First-principles data

PBEsol run on paramontroseite O2V, Fe on the vanadium site (Fe(V)), 1 in 8 (remark: doubtful: the cell isn't fully relaxed) finished: density of states N(E) averaged over approximately E_F ± 0.4 eV = 0.526 states/eV per atom, electron spin polarization in an energy window around E_F = 58.74 %, net spin magnetization integrated over the cell = 4.829 μB, maximum site-projected spin moment = 0.832 μB
LDA run on Nb3W (space group R-3m), neutral W-on-Nb antisite, 32-atom cell finished: density of states N(E) averaged over approximately E_F ± 0.4 eV = 1.105 states/eV per atom
PBEsol run on Au5Ag4In3 (space group Cm), neutral In vacancy (next to 3 Ag, 3 Au and 6 In), 36-atom cell (remark: doubtful: a label or description may not fit the structure that was computed) finished: density of states N(E) averaged over approximately E_F ± 0.4 eV = 0.278 states/eV per atom
r2SCAN+D3(BJ) run on Ba4GaO (space group Pmn2_1), neutral vacant O site (Va(O)), 24-atom cell finished: density of states N(E) averaged over approximately E_F ± 0.4 eV = 0.888 states/eV per atom
PBEsol run on BaMg2LaCo (space group P4/mmm), neutral Mg vacancy, 30-atom cell finished: density of states N(E) averaged over approximately E_F ± 0.4 eV = 0.816 states/eV per atom
r2SCAN run on GePd9Zr2 (space group P4/mmm), Ti on the Zr site (Ti(Zr)), 1 in 4 finished: density of states N(E) averaged over approximately E_F ± 0.4 eV = 0.251 states/eV per atom
HSE06+D3(BJ) run on AsS (space group C2/m), Sb on the S site (Sb(S)), 1 in 24 finished: density of states N(E) averaged over approximately E_F ± 0.4 eV = 0.066 states/eV per atom
HSE06 run on CSSc6Zn2 (space group C2/m) finished: density of states N(E) averaged over approximately E_F ± 0.4 eV = 0.604 states/eV per atom, Hill-averaged shear modulus G_H = 48.22 GPa, Hill-averaged Young's modulus = 120.3 GPa, max. Γ phonon freq. (computed cell) = 486.8 1/cm, ν (Hill average) = 0.247, polycrystalline P-wave velocity = 6.114 km/s
r2SCAN+SOC run on In3La2Rh2 (space group C2/m), Ga on the In site (Ga(In)) (next to 2 In, 6 La and 4 Rh), 16.7% Ga finished: density of states N(E) averaged over approximately E_F ± 0.4 eV = 0.606 states/eV per atom
r2SCAN run on B2CoLaRu (space group I-4m2), neutral vacant B site (Va(B)), 25-atom cell finished: density of states N(E) averaged over approximately E_F ± 0.4 eV = 0.566 states/eV per atom
PBEsol run on Cu2Rh2Zn3 (space group R-3m) finished: density of states N(E) averaged over approximately E_F ± 0.4 eV = 0.499 states/eV per atom, Hill-averaged shear modulus G_H = 47.94 GPa, Hill-averaged Young's modulus = 131.6 GPa, single-crystal elastic constant C11 = 287.9 GPa, single-crystal elastic constant C12 = 130.0 GPa, single-crystal elastic constant C13 = 107.3 GPa
r2SCAN run on Sc2Pt8As (space group P4/mmm), neutral Pt vacancy (site 3 of 3), 33-atom cell finished: density of states N(E) averaged over approximately E_F ± 0.4 eV = 0.401 states/eV per atom
PBEsol run on Co8Ir3Rh5 (space group P3m1), Cu on the Co site (Cu(Co)) (site 8 of 8), 4.17% Cu finished: density of states N(E) averaged over approximately E_F ± 0.4 eV = 1.173 states/eV per atom, electron spin polarization in an energy window around E_F = -20.72 %, net spin magnetization integrated over the cell = 42.55 μB, maximum site-projected spin moment = 1.817 μB
HSE06 run on AlNi5Pt6 (space group C2/m), Ir on the Pt site (Ir(Pt)) (next to 1 Al, 7 Ni and 4 Pt), 8.33% Ir finished: density of states N(E) averaged over approximately E_F ± 0.4 eV = 0.255 states/eV per atom, electron spin polarization in an energy window around E_F = -22.37 %, net spin magnetization integrated over the cell = 15.85 μB, maximum site-projected spin moment = 1.440 μB
rev-vdW-DF2 run on B2Ir2LaN (space group I4/mmm) finished: density of states N(E) averaged over approximately E_F ± 0.4 eV = 0.187 states/eV per atom
r2SCAN run on SiTi3 (space group Cmcm), As on the Si site (As(Si)), 1 in 8 (remark: doubtful: the cells may differ in a second way, such as a distortion that only some of them made, so their differences needn't come from the stated change) finished: density of states N(E) averaged over approximately E_F ± 0.4 eV = 0.924 states/eV per atom